{"compound": "CrPd₃Cu₃", "space_group": "P6₃/m", "system": "(0001) face, 8.8-Å-thick slab", "method": "DFT (PBEsol)", "remark": "not the ground state", "surface energy σ [J/m2]": 1.63}
{"compound": "Co₃Ni₂Ag", "space_group": "P6̄m2", "system": "(112̄0) face, 3.8-Å-thick slab", "method": "HSE06 hybrid DFT", "remark": "doubtful: it includes the strain energy of another functional's geometry", "surface energy σ [J/m2]": 1.31}